Compound; Space group; Case; Functional; Calculated energy gap [eV]
ordered Mg0.5Hg0.5Te; No. 122; start: HSE06; G₀W₀@HSE06 with spin-orbit coupling; 1.82